DFT results

1. isolated MgO(110) slab of 12 cation planes built from the B1 (Fm-3m) phase, bare: r2SCAN+rVV10 (remark: not checked against measurements) surface stress f along the 2.96 Å cell axis (f > 0 for tension) -4.77 N/m, surface stress ⊥ 2.96 Å cell edge (+ tensile, − compressive) 6.93 N/m, magnitude of the surface shear stress along the 2.96 Å cell edge 0.00 N/m